DFT results

DyMgCu2 in Fm-3m was studied in GGA-PBE, where its compression modulus equals 71 GPa.
Within r2SCAN+rVV10, LiFeScS3 in C2/m is found to have a theoretical electronic band gap of 0.50 eV.
Within HSEsol, TlAg3S2 in P-3m1 is found to have a total magnetic moment per atom of 0.00 μB/atom.
LiBaI3 in Cmcm was studied in r2SCAN meta-GGA, where its energy relative to the most stable decomposition products equals 9 meV per atom.